| Crystal | Symmetry | System | Functional | Result |
|---|---|---|---|---|
| FeSr₃N₃ | P6₃/m, #176 | fixed Ba₃FeN₃ cell | PBEsol | magnetic moment 0.0 μB/atom |
| chromium disulfide | Fd3̄m, #227 | under biaxial strain of +3% in the (001) plane | LDA | average DOS within approximately ±0.4 eV of the Fermi level 0.683 states/eV per atom; spin polarization ratio near the Fermi energy 77.74 %; largest on-site spin moment 2.486 μ_B |
| NiAs-type molybdenum mononitride | P6₃/mmc, #194 | shear strain of +2.25% between the [11̄00] and [112̄0] directions | LDA | average DOS within approximately ±0.2 eV of the Fermi level 0.468 states/eV per atom; average electron speed at the Fermi level 7.048 10⁵ m/s |
| Nb₂VHfN₄ | P2/m, #10 | under biaxial strain of +0.8% in the (100) plane | r2SCAN | V/N 11 Å³ per atom |